{"compound": "orthorhombic FeB (010) surface", "space_group": "Cmcm, No. 63", "system": "Fe-terminated, with B beneath", "method": "r²SCAN", "specific surface energy [J m⁻²]": 2.4}